Calculated properties

Y2ZrPd9 [P4/mmm], In substituting for Pd (site 4 of 4), 1 in 18
functional: HSE06
density of states within about 0.4 eV of the Fermi energy: 0.145 states/eV per atom

CuFe2ZrHf [Cc, #9]
functional: HSE06
computed band-gap energy: 0.00 eV

SrCuZn3 [C2/c], Ba substituting for Sr, 1 in 6
functional: BEEF-vdW
remark: doubtful: it includes the strain energy of another functional's geometry
energy of substitution: 0.12 eV

Bi2Au3Na2Rb [R-3m, #166], neutral V_Rb defect, 32-atom cell, from the pure elements
functional: PBEsol+D3
E_form: 2.18 eV

Ni3CoPt2 [Pm]
functional: r2SCAN
avg. distance from Pt to its 12 NNs: 2.622 angstrom
avg. distance from Co to its 12 NNs: 2.589 angstrom

Ni4Co4PtFe7Pd4 [I4mm, #107]
functional: PBEsol
volume per atom: 12.0 Å^3/atom

BiSc2O [P4/nmm, #129]
functional: r2SCAN
lattice parameter along the a axis: 4.223 angstrom
unit-cell parameter c: 8.411 angstrom
D_calc: 6.971 g/cm^3
⟨dNN⟩: 2.380 angstrom
minimum interatomic distance: 2.174 angstrom

RbCrSe2 [R3m]
functional: PBEsol
volume per atom: 23.9 Å^3/atom

chalcostibite CuSbS2 [Pnma], Pd substituting for Cu, 1 in 8
functional: PBEsol
energy of substitution: 0.73 eV

AlRuVTa [F-43m, #216]
functional: PET-OMat-S (machine-learned potential)
lowest zone-center optical phonon frequency (negative if imaginary): 171.1 cm-1

AlCuNi(010) [Cmcm, #63], 11.7 Å film
functional: PBEsol
computed band-gap energy: 0.00 eV

AgCuNa4Cs2O4 [Cmmm, #65]
functional: r2SCAN
median optical transition energy E_med: 6.077 eV
formation energy referenced to the I4/mmm phases of CsNa2CuO2 and CsNa2AgO2: 3.235 meV/atom